Calculated properties

Calculations on gaseous SiHBrI2⁺ (doublet, rearranged, cation of: bromodiiodosilane) with ωB97X-D3(BJ) yield a zero-point energy of 0.327 eV, a lowest harmonic wavenumber of 82 cm-1 and a highest harmonic wavenumber of 2352 cm-1.
Calculations on gaseous SiH(NMe2) (name: (dimethylamido)hydridosilicon) with ωB97X-D3(BJ) yield a zero-point energy of 2.483 eV.
With ωB97X-D3(BJ), we obtain for gaseous W(OMe)4⁻ (doublet, anion of: tetramethoxotungsten) a zero-point energy of 4.509 eV.
With ωB97X-D3(BJ), we obtain for gaseous SiF(OMe)3 (name: fluorotrimethoxysilane) a zero-point energy of 3.610 eV.
With ωB97X-D3(BJ), we obtain for gaseous AsMe3⁺ (doublet, cation of: trimethylarsine) a zero-point energy of 3.034 eV.
With ωB97X-D3(BJ), we obtain for gaseous Rh(MeCp)(CO)⁺ (doublet, cation of: carbonyl(methylcyclopentadienyl)rhodium) a zero-point energy of 3.287 eV.
Calculations on gaseous ZrCp(OH) (name: (cyclopentadienyl)(hydroxo)zirconium) with ωB97X-D3(BJ) yield a zero-point energy of 2.621 eV.
With ωB97X-D3(BJ), we obtain for gaseous AlBr3(CO)⁺ (doublet, cation of: tribromo(carbonyl)aluminium) a zero-point energy of 0.308 eV, a lowest harmonic wavenumber of 51 cm-1 and a highest harmonic wavenumber of 2372 cm-1.
With ωB97X-D3(BJ), we obtain for gaseous MoF2 (name: molybdenum difluoride) a zero-point energy of 0.089 eV.
Calculations on gaseous SiF2ClBr (name: bromochlorodifluorosilane) with ωB97X-D3(BJ) yield a zero-point energy of 0.258 eV, a lowest harmonic wavenumber of 146 cm-1 and a highest harmonic wavenumber of 988 cm-1.
With ωB97X-D3(BJ), we obtain for gaseous Os(OH)4⁺ (doublet, cation of: tetrahydroxoosmium) a zero-point energy of 1.562 eV.
With ωB97X-D3(BJ), we obtain for gaseous MoMe⁺ (quintet, cation of: methylmolybdenum) a zero-point energy of 0.924 eV, a lowest harmonic wavenumber of 523 cm-1 and a highest harmonic wavenumber of 3107 cm-1.
With ωB97X-D3(BJ), we obtain for gaseous AlCl2(NEt2) (name: dichloro(diethylamido)aluminium) a zero-point energy of 3.915 eV.
With ωB97X-D3(BJ), we obtain for gaseous CBr2⁻ (doublet, anion of: dibromomethylene) a zero-point energy of 0.068 eV.
With ωB97X-D3(BJ), we obtain for gaseous Te(NHMe)2⁻ (doublet, anion of: bis(methylamido)tellurium) a zero-point energy of 2.862 eV.
Calculations on gaseous AlCl2(NCO) (name: dichloro(isocyanato)aluminium) with ωB97X-D3(BJ) yield a zero-point energy of 0.469 eV, a lowest harmonic wavenumber of 14 cm-1 and a highest harmonic wavenumber of 2393 cm-1.